{"compound": "alpha-PbO2-type GeO2", "system": "substitutional vanadium impurity at the Ge site, 1 in every 8 substituted", "method": "vdW-DF2", "total spin moment ms of the cell [Bohr magnetons]": 0.969, "maximum local spin moment [Bohr magnetons]": 0.891}
{"compound": "TlInTiF6", "space_group": "Cm", "system": "neutral F vacancy (site 1 of 4), 36-atom cell", "method": "r²SCAN+rVV10", "total spin moment ms of the cell [Bohr magnetons]": 1, "maximum local spin moment [Bohr magnetons]": 0.528}
{"compound": "thortveitite-type Y2Si2O7", "system": "substitutional Ca impurity at the Y site, 1 in every 6 substituted", "method": "mTASK", "total spin moment ms of the cell [Bohr magnetons]": 1, "maximum local spin moment [Bohr magnetons]": 0.284}
{"compound": "Ruddlesden-Popper Ba2ZrO4", "space_group": "I4/mmm, no. 139", "system": "substitutional Ir impurity at the Zr site, 1 in every 5 substituted", "method": "LDA", "total spin moment ms of the cell [Bohr magnetons]": 1, "maximum local spin moment [Bohr magnetons]": 0.550}